First-principles data

r2SCAN meta-GGA predicts that VRhSb (space group F-43m) has a V 3d PDOS per atom integrated over occupied states of 3.8, an occupied V 3d band centre relative to EF of -1.71 eV, a Rh 4d PDOS per atom integrated over occupied states of 8.4, an occupied Rh 4d band centre relative to EF of -3.40 eV, a Sb 5s PDOS per atom integrated over occupied states of 1.6 and an occupied Sb 5s band centre relative to EF of -10.40 eV.

r2SCAN meta-GGA gives YSe2O6 (space group No. 14) an Y 4d PDOS per atom integrated over occupied states of 1.1, a centroid of the occupied Y 4d PDOS (E_VBM = 0) of -3.39 eV, a Se 4p PDOS per atom integrated over occupied states of 2.0, a centroid of the occupied Se 4p PDOS (E_VBM = 0) of -4.84 eV, an O 2p PDOS per atom integrated over occupied states of 4.8 and a centroid of the occupied O 2p PDOS (E_VBM = 0) of -2.62 eV.

r2SCAN meta-GGA predicts that SmPdAs (space group P63mc) has a Sm 5d PDOS per atom integrated over occupied states of 2.0, an occupied Sm 5d band centre relative to EF of -3.36 eV, a Pd 4d PDOS per atom integrated over occupied states of 9.3, an occupied Pd 4d band centre relative to EF of -3.83 eV, an As 4s PDOS per atom integrated over occupied states of 1.5 and an occupied As 4s band centre relative to EF of -11.94 eV.

r2SCAN meta-GGA gives La5Ge4 (space group No. 62) a La 5d PDOS per atom integrated over occupied states of 2.0, an occupied La 5d band centre relative to EF of -1.95 eV, a La 4f PDOS per atom integrated over occupied states of 0.2, an occupied La 4f band centre relative to EF of -1.26 eV, a Ge 4s PDOS per atom integrated over occupied states of 1.4 and an occupied Ge 4s band centre relative to EF of -7.82 eV.

r2SCAN meta-GGA gives BiAlAu2 (space group No. 166) an Au 5d PDOS per atom integrated over occupied states of 9.6, an occupied Au 5d band centre relative to EF of -5.20 eV, an Al 3p PDOS per atom integrated over occupied states of 2.2, an occupied Al 3p band centre relative to EF of -4.23 eV, a Bi 6s PDOS per atom integrated over occupied states of 1.9 and an occupied Bi 6s band centre relative to EF of -10.85 eV.

r²SCAN+rVV10 gives LiI (space group No. 194) an I 5p PDOS per atom integrated over occupied states of 5.7 and a centroid of the occupied I 5p PDOS (E_VBM = 0) of -1.42 eV.

r2SCAN meta-GGA gives perovskite CuSeO3 a Cu 3d PDOS per atom integrated over occupied states of 9.2, a centroid of the occupied Cu 3d PDOS (E_VBM = 0) of -2.01 eV, a Se 4p PDOS per atom integrated over occupied states of 2.1, a centroid of the occupied Se 4p PDOS (E_VBM = 0) of -5.29 eV, an O 2p PDOS per atom integrated over occupied states of 4.9 and a centroid of the occupied O 2p PDOS (E_VBM = 0) of -3.49 eV.

r²SCAN+rVV10 predicts that Cu2Sr3Sb4 (space group No. 12) has a Cu 3d PDOS per atom integrated over occupied states of 9.8, an occupied Cu 3d band centre relative to EF of -3.35 eV, a Sb 5s PDOS per atom integrated over occupied states of 1.7, an occupied Sb 5s band centre relative to EF of -9.67 eV, a Sb 5p PDOS per atom integrated over occupied states of 4.3 and an occupied Sb 5p band centre relative to EF of -2.89 eV.

r2SCAN meta-GGA predicts that Y3S4 (space group No. 12) has an Y 4d PDOS per atom integrated over occupied states of 1.9, a S 3p PDOS per atom integrated over occupied states of 4.7 and an occupied S 3p band centre relative to EF of -4.51 eV.

r²SCAN+U gives NiGeO3 (space group No. 51) a Ni 3d PDOS per atom integrated over occupied states of 8.2, a centroid of the occupied Ni 3d PDOS (E_VBM = 0) of -3.04 eV, a Ge 4s PDOS per atom integrated over occupied states of 0.6, a centroid of the occupied Ge 4s PDOS (E_VBM = 0) of -8.49 eV, a Ge 4p PDOS per atom integrated over occupied states of 1.0 and a centroid of the occupied Ge 4p PDOS (E_VBM = 0) of -5.49 eV.

r²SCAN+U predicts that Ba2CuWO6 (space group C2) has an O 2p PDOS per atom integrated over occupied states of 5.1 and a centroid of the occupied O 2p PDOS (E_VBM = 0) of -2.40 eV.

r2SCAN meta-GGA gives NaMoO2(AsO4) (space group Pca21) a Mo 4d PDOS per atom integrated over occupied states of 3.4, a centroid of the occupied Mo 4d PDOS (E_VBM = 0) of -3.91 eV, an As 4s PDOS per atom integrated over occupied states of 0.5, a centroid of the occupied As 4s PDOS (E_VBM = 0) of -8.44 eV, an As 4p PDOS per atom integrated over occupied states of 1.1 and a centroid of the occupied As 4p PDOS (E_VBM = 0) of -4.59 eV.

r2SCAN meta-GGA predicts that Mg2Sc (space group No. 141) has a Sc 3d PDOS per atom integrated over occupied states of 2.2 and an occupied Sc 3d band centre relative to EF of -0.91 eV.

r2SCAN meta-GGA gives Au2Os2Th5 (space group No. 64) a Th 6d PDOS per atom integrated over occupied states of 2.8, an occupied Th 6d band centre relative to EF of -2.42 eV, a Th 5f PDOS per atom integrated over occupied states of 0.5, an occupied Th 5f band centre relative to EF of -1.85 eV, an Os 5d PDOS per atom integrated over occupied states of 6.9 and an occupied Os 5d band centre relative to EF of -2.50 eV.

r2SCAN meta-GGA predicts that PaGeO4Cl (space group No. 12) has a Ge 4p PDOS per atom integrated over occupied states of 0.9, a centroid of the occupied Ge 4p PDOS (E_VBM = 0) of -4.15 eV, an O 2p PDOS per atom integrated over occupied states of 4.7, a centroid of the occupied O 2p PDOS (E_VBM = 0) of -2.45 eV, a Cl 3p PDOS per atom integrated over occupied states of 5.3 and a centroid of the occupied Cl 3p PDOS (E_VBM = 0) of -1.05 eV.

r2SCAN meta-GGA predicts that Al9PtBa (space group No. 194) has a Ba 5p PDOS per atom integrated over occupied states of 5.9, an occupied Ba 5p band centre relative to EF of -13.88 eV, a Pt 5d PDOS per atom integrated over occupied states of 9.0, an occupied Pt 5d band centre relative to EF of -5.22 eV, an Al 3p PDOS per atom integrated over occupied states of 2.2 and an occupied Al 3p band centre relative to EF of -3.83 eV.

r2SCAN meta-GGA gives MoAm2N4 (space group No. 70) an Am 6d PDOS per atom integrated over occupied states of 1.4, an occupied Am 6d band centre relative to EF of -3.57 eV, an Am 5f PDOS per atom integrated over occupied states of 6.3, an occupied Am 5f band centre relative to EF of -0.90 eV, a Mo 4d PDOS per atom integrated over occupied states of 3.8 and an occupied Mo 4d band centre relative to EF of -4.58 eV.

r2SCAN meta-GGA gives GaAuV2 (space group No. 123) a V 3d PDOS per atom integrated over occupied states of 3.9, an occupied V 3d band centre relative to EF of -1.49 eV, an Au 5d PDOS per atom integrated over occupied states of 9.5, an occupied Au 5d band centre relative to EF of -5.52 eV, a Ga 4s PDOS per atom integrated over occupied states of 1.3 and an occupied Ga 4s band centre relative to EF of -7.16 eV.

r2SCAN meta-GGA gives Co2RhGa4 (space group I4/mmm) a Ga 4p PDOS per atom integrated over occupied states of 2.2 and an occupied Ga 4p band centre relative to EF of -4.42 eV.

r²SCAN+rVV10 predicts that Nb3SI4Cl3 (space group No. 156) has a Nb 4d PDOS per atom integrated over occupied states of 4.0, a centroid of the occupied Nb 4d PDOS (E_VBM = 0) of -2.45 eV, a S 3p PDOS per atom integrated over occupied states of 4.3, a centroid of the occupied S 3p PDOS (E_VBM = 0) of -3.14 eV, an I 5p PDOS per atom integrated over occupied states of 5.2 and a centroid of the occupied I 5p PDOS (E_VBM = 0) of -2.47 eV.

r2SCAN meta-GGA gives In2PtHf6 (space group No. 189) a Hf 5d PDOS per atom integrated over occupied states of 3.0, an occupied Hf 5d band centre relative to EF of -1.69 eV, a Pt 5d PDOS per atom integrated over occupied states of 8.7, an occupied Pt 5d band centre relative to EF of -4.60 eV, an In 5s PDOS per atom integrated over occupied states of 1.1 and an occupied In 5s band centre relative to EF of -6.07 eV.

r2SCAN meta-GGA gives K3Sb4O10(BO3) (space group P-1) a K 3p PDOS per atom integrated over occupied states of 6.0, a centroid of the occupied K 3p PDOS (E_VBM = 0) of -11.41 eV, a Sb 5s PDOS per atom integrated over occupied states of 0.7, a centroid of the occupied Sb 5s PDOS (E_VBM = 0) of -8.17 eV, a Sb 5p PDOS per atom integrated over occupied states of 1.1 and a centroid of the occupied Sb 5p PDOS (E_VBM = 0) of -4.68 eV.

r2SCAN meta-GGA predicts that Ga5Pt11 (space group No. 10) has a Pt 5d PDOS per atom integrated over occupied states of 9.0, an occupied Pt 5d band centre relative to EF of -3.44 eV, a Ga 4s PDOS per atom integrated over occupied states of 1.2, an occupied Ga 4s band centre relative to EF of -7.24 eV, a Ga 4p PDOS per atom integrated over occupied states of 2.1 and an occupied Ga 4p band centre relative to EF of -4.93 eV.

r²SCAN+rVV10 gives AlIrBa2 (space group No. 160) a Ba 5p PDOS per atom integrated over occupied states of 6.0, an occupied Ba 5p band centre relative to EF of -14.11 eV, an Ir 5d PDOS per atom integrated over occupied states of 8.5, an occupied Ir 5d band centre relative to EF of -2.41 eV, an Al 3p PDOS per atom integrated over occupied states of 2.4 and an occupied Al 3p band centre relative to EF of -2.65 eV.

r2SCAN meta-GGA predicts that CrNpOS2 (space group C2/m) has a Cr 3d PDOS per atom integrated over occupied states of 4.5, an occupied Cr 3d band centre relative to EF of -3.22 eV, a Np 6d PDOS per atom integrated over occupied states of 1.4, an occupied Np 6d band centre relative to EF of -4.79 eV, a Np 5f PDOS per atom integrated over occupied states of 4.1 and an occupied Np 5f band centre relative to EF of -0.60 eV.

r²SCAN+U gives SrCa7Mn7TiO21 (space group P1) a Mn 3d PDOS per atom integrated over occupied states of 4.9, an occupied Mn 3d band centre relative to EF of -4.36 eV, a Ti 3d PDOS per atom integrated over occupied states of 2.1, an occupied Ti 3d band centre relative to EF of -4.41 eV, an O 2p PDOS per atom integrated over occupied states of 5.2 and an occupied O 2p band centre relative to EF of -3.58 eV.

r²SCAN+rVV10 gives C13H12F3NO2 (space group No. 4) a N 2p PDOS per atom integrated over occupied states of 3.6, a centroid of the occupied N 2p PDOS (E_VBM = 0) of -2.65 eV, a F 2p PDOS per atom integrated over occupied states of 5.2 and a centroid of the occupied F 2p PDOS (E_VBM = 0) of -5.75 eV.

r²SCAN+U predicts that PtMnSbO6 (space group No. 15) has a Sb 5p PDOS per atom integrated over occupied states of 1.0, a centroid of the occupied Sb 5p PDOS (E_VBM = 0) of -5.86 eV, an O 2p PDOS per atom integrated over occupied states of 5.0 and a centroid of the occupied O 2p PDOS (E_VBM = 0) of -3.83 eV.

r2SCAN meta-GGA gives La5RuAg2 (space group Pbam) a La 5d PDOS per atom integrated over occupied states of 2.2, an occupied La 5d band centre relative to EF of -1.46 eV, a La 4f PDOS per atom integrated over occupied states of 0.1, an occupied La 4f band centre relative to EF of -1.52 eV, a Ru 4d PDOS per atom integrated over occupied states of 7.3 and an occupied Ru 4d band centre relative to EF of -2.21 eV.

r²SCAN+U predicts that CoW3(PO4)6 (space group R3) has an O 2p PDOS per atom integrated over occupied states of 5.0 and a centroid of the occupied O 2p PDOS (E_VBM = 0) of -4.78 eV.

r2SCAN meta-GGA gives Sn3NiCa2 (space group No. 8) a Ni 3d PDOS per atom integrated over occupied states of 9.0, an occupied Ni 3d band centre relative to EF of -1.81 eV, a Sn 5s PDOS per atom integrated over occupied states of 1.6, an occupied Sn 5s band centre relative to EF of -7.57 eV, a Sn 5p PDOS per atom integrated over occupied states of 3.2 and an occupied Sn 5p band centre relative to EF of -2.79 eV.

r2SCAN meta-GGA gives ScPt2In (space group P4/mmm) an In 5p PDOS per atom integrated over occupied states of 2.2 and an occupied In 5p band centre relative to EF of -4.28 eV.